Be₂Sr₃O₅ [P2₁/c, No. 14]; DFT-r2SCAN; elastic constant (C11) 102 GPa; elastic constant (C12) 40.6 GPa; elastic constant (C13) 61.0 GPa; elastic constant (C22) 208 GPa; elastic constant (C23) 56.1 GPa; elastic constant (C33) 148 GPa
Au₆HfMg [C2/m, No. 12]; DFT-r2SCAN; resistivity times mean free path along worst axis 23.3 ×10⁻¹⁶ Ω m²
CoPbKCl₅ [C2/c, No. 15]; r2SCAN+U+rVV10; mean Bader basin volume (K) 22.8 Å³; mean Bader basin volume (Pb) 24.3 Å³; mean Bader basin volume (Co) 13.2 Å³; mean Bader basin volume (Cl) 35.2 Å³
wollastonite-type CaGeO₃; r2SCAN shifted to the HSE06 gap; refractive index at long wavelengths 1.69; electronic permittivity 2.86; refractive index at 589 nm 1.71; birefringence at long wavelengths 0.046; birefringence at 589 nm 0.048; Abbe number 50